crystal  space group  system  theory  result
KRhSe$_{2}$  No. 160  (0001) in-plane biaxial strain of +3%, no out-of-plane cell relaxation  PBEsol  E$_{strain}$ 18.89 meV atom⁻¹; average of the two in-plane principal stresses (tension taken as positive) 4.215 GPa
Mg$_{2}$In$_{2}$S$_{3}$Te$_{2}$  No. 164  -  r²SCAN+D3(BJ)  mean atomic volume 26 Å^3/atom